First-principles data

| Compound | Symmetry | Case | Method | Calculated energy gap [eV] |
|---|---|---|---|---|
| Mg₂Pd₄Sc₃ | P-3m1 | (10-10)-oriented surface, t_film = 7.9 Å | HISS | 0.0 |
| Sr2Sc2Bi2S | I4/mmm | - | HISS | 0.0 |
| Cs₃O₄Pt | I4/mmm | (100)-oriented surface, t_film = 10.1 Å | hybrid DFT (HSE06) | 0.0 |
| D019 Fe₃Ga | P6₃/mmc | (10-10)-oriented surface, t_film = 8.8 Å | DFT-PBEsol | 0.0 |
| Ti2WCu | P4/mmm | (110) surface, 6.7 Å film | r²SCAN+SOC | 0.0 |
| AlCo₃ | P-6m2 | (11-20)-oriented surface, t_film = 5.1 Å | WC | 0.0 |
| Al₁₂Ni | Im-3 | - | hybrid DFT (HSE06) | 0.0 |
| thortveitite-type cobalt(II) pyrophosphate | - | (110)-oriented surface, t_film = 15.0 Å | HSE12 | 5.5 |
| SrAgAl2Si | Imm2 | (100) surface, 8.4 Å film | DFT-PBEsol | 0.0 |
| Ga₃Zr₅ | - | slab cut parallel to the (101) plane, approx. thickness 7 Å, In instead of the outermost Ga | N12 | 0.0 |
| Ba₃PoSe₂ | P-3m1 | (11-20)-oriented surface, t_film = 9.5 Å | optB88-vdW | 1.6 |
| rhombohedral barium bismuthate | - | - | HSEsol | 1.0 |